Simulation summary

r2SCAN+rVV10 predicts that Fm-3m Ir(100) on Fm-3m Pt(100), fit 3 has a work of separation of 6.08 J/m², a shortest distance across of 2.73 Å and a contact potential of -0.121 eV.
r2SCAN+rVV10 predicts that body-centered cubic W (110) on an AlGaN$_{2}$ (010) [wurtzite (10-10)] substrate, fit 2 has a shortest distance across of 2.05 Å and an interface dipole of 0.669 eV.
r2SCAN+rVV10 gives La$_{2}$BiO$_{2}$ (101) on a cubic CdS (110) substrate a shortest distance across of 2.30 Å and an interface dipole of -3.37 eV.
r²SCAN predicts that CoNiSi4 (space group R-3m) has an energy given off on taking up solid Cu of 0.02 eV per Cu atom and a mass that the first step takes up as Cu of 221.1 %.
r²SCAN gives AlO$_{2}$Sc$_{3}$ (space group P6$_{3}$/mmc, hexagonal) a volume of 14.1 Å³ per atom.
r²SCAN gives the Au/Rh interface an interface energy of 0.715 J/m² and a work of separation of 2.43 J/m².
r2SCAN+rVV10 gives VN (100) on a Pt (100) substrate a work of separation of 2.91 J/m², a shortest distance across of 2.29 Å and a contact potential of -2.05 eV.
r2SCAN with HSE06 band edges predicts that the a-ZrO$_{2}$–HfOs interface (remark: a learned potential made the glass; doubtful) has a hole barrier of 4.15 eV.
r2SCAN+rVV10 predicts that Pca21 HfO2(100) on R-3m Bi2Te2S(0001) has a work of separation of 0.317 J/m², a shortest distance across of 3.10 Å and an interface dipole of 0.629 eV.
r2SCAN+rVV10 predicts that SiO$_{2}$ (001) (P4$_{1}$2$_{1}$2) on a ScTaO$_{4}$ (010) substrate has a work of separation of 2.73 J/m², a shortest distance across of 1.67 Å and an interface dipole of 2.18 eV.
r2SCAN+rVV10 gives 1L-SiH/1L-ZrSeS a binding energy of 8.58 meV/Å², a spacing of 2.67 Å and an interface dipole of -0.0224 eV.
r2SCAN+rVV10 gives Mg (0001) on a Th (111) substrate a work of separation of 1.59 J/m², a shortest distance across of 3.22 Å and a contact potential of 0.296 eV.